Calculated properties

monoclinic ordered In₀.₈Al₀.₂As [Cm, monoclinic], uniaxial strain ε = +3% along [010]
functional: PET-OMAD-S (machine-learned potential)
energy difference ΔE with respect to the unstrained lattice: 5.200 meV atom⁻¹
applied uniaxial stress (σ > 0 for tension): 2.013 GPa

tetragonal In₂Mn₆CN [P4/mmm, tetragonal], -1% (001) biaxial strain
functional: DFT (PBEsol)
remark: doubtful
energy difference ΔE with respect to the unstrained lattice: 3.888 meV atom⁻¹

cubic KCsO [F4̄3m, cubic], +1.6% (111) biaxial strain
functional: DFT (PBE)
energy difference ΔE with respect to the unstrained lattice: -0.494 meV atom⁻¹
half-trace of the in-plane stress tensor (compression negative): -0.129 GPa

rhombohedral TiScC₂ [R3̄m, rhombohedral], uniaxial strain ε = +1% along [0001]
functional: SevenNet-l3i5 (machine-learned potential)
energy difference ΔE with respect to the unstrained lattice: 1.178 meV atom⁻¹
applied uniaxial stress (σ > 0 for tension): 3.329 GPa